First-principles data

GeKTe5Tl (space group I4/mcm); HSE06; calculated band gap: 0.37 eV
CoNZr3 (space group Cmcm); r²SCAN; calculated band gap: 0.00 eV
olivine-type Cd2GeO4 (space group Pnma); DD-r2SCANH with spin-orbit coupling; calculated band gap: 3.97 eV; vs expt.: band gap 3.15 eV (indirect)
Ag2HgSe2SnTe2 (space group P1); HSE06+D3; calculated band gap: 0.62 eV
Hf2TaC2 (space group C2/c); r²SCAN; calculated band gap: 0.00 eV
NbO72W5Y36 (space group P-1); r²SCAN; calculated band gap: 0.00 eV
BaGa2O3S (space group Imm2); DD-r2SCANH with spin-orbit coupling; calculated band gap: 5.49 eV
Ag4TeSe5 (space group I4/m); r²SCAN; calculated band gap: 0.00 eV
BiFO6Ta2 (space group Imma); r2SCAN+rVV10; calculated band gap: 2.81 eV
rubidium diselenite (Rb2Se2O5) (space group P1); HSE06; calculated band gap: 4.81 eV
La2MgMnO6 (space group R-3); HSE06; calculated band gap: 4.18 eV
uranyl pyrovanadate (U2V2O11) (space group P21/c); HSE06; calculated band gap: 4.21 eV